Calculated properties

CdZnO$_{2}$ [Pmc2$_{1}$, #26], +2% axial strain in the [001] direction by RPBE => volume 15.0 Å³ per atom